α-quartz SiO2 (space group P3221) was studied in non-SCC DFTB (tight binding), where its ΔE relative to C2221 equals -6.42 meV/atom.